{"formula": "B8 aluminum phosphide", "case": "S_P defect, substituted fraction x = 1/24", "xc": "r2SCAN+D3(BJ)", "average DOS within approximately ±0.4 eV of the Fermi level [states/eV per atom]": 0.083}
{"formula": "BaAg6In6", "sg": "C2/m, #12", "case": "neutral V_In defect (site 2 of 3), 26-atom simulation cell", "xc": "r²SCAN", "mean outward relaxation of the nearest neighbours around the defect [Å]": -0.054, "largest host-atom relaxation distance [Å]": 0.197}
{"formula": "MoSi2-type Au2Al", "sg": "I4/mmm", "case": "Li substituting for Al, 1 in 9", "xc": "r²SCAN", "substitution energy E_sub [eV]": -0.6}
{"formula": "TiMnRuSi", "sg": "F-43m, #216", "case": "neutral Ti_Mn defect, 32-atom simulation cell", "xc": "PBEsol", "average DOS within approximately ±0.4 eV of the Fermi level [states/eV per atom]": 0.867, "degree of spin polarisation around E_F [%]": -22.51, "total magnetization of the cell [μB]": 2.454, "max. atomic spin moment m_s [μB]": 0.394}
{"formula": "Mg2ScTaO6", "sg": "R3, #146", "case": "Ti_Sc defect, substituted fraction x = 1/4", "xc": "HSE06", "remark": "doubtful: it includes the strain energy of another functional's geometry", "substitution energy E_sub [eV]": 1.8}
{"formula": "Ca3Pd2Au", "sg": "P4/mmm", "case": "(110) surface, 4.9 Å film", "xc": "HSE06", "average DOS within approximately ±0.2 eV of the Fermi level [states/eV per atom]": 0.384}
{"formula": "ordered K1.75Li0.25O", "sg": "P-43m, #215", "xc": "HSE06+BSE", "ground-state direct-exciton binding energy [eV]": 0.707}
{"formula": "ordered Cd0.5Zn0.5S(110) slab", "sg": "I-42d, #122", "case": "t_film = 4.0 Å", "xc": "PBEsol", "calculated band-gap energy [eV]": 2.4}
{"formula": "VRu3(10-10) slab", "sg": "P6_3/mmc, #194", "case": "t_film = 4.7 Å", "xc": "r2SCAN+SOC", "average DOS within approximately ±0.2 eV of the Fermi level [states/eV per atom]": 1.396}
{"formula": "Ag", "sg": "Fm-3m", "case": "Pb substituting for Ag, 1 in 27", "xc": "HSE06", "remark": "doubtful", "average DOS within approximately ±0.4 eV of the Fermi level [states/eV per atom]": 0.245}
{"formula": "In2BSb3", "sg": "I-4m2", "case": "(100) surface, 6.4 Å film", "xc": "HSE06", "calculated band-gap energy [eV]": 0.0}
{"formula": "Hf4MoGe3", "sg": "C2/c", "case": "Si substituting for Ge (next to 2 Ge and 8 Hf), 1 in 12", "xc": "HSE06", "remark": "doubtful: it includes the strain energy of another functional's geometry", "substitution energy E_sub [eV]": -0.4}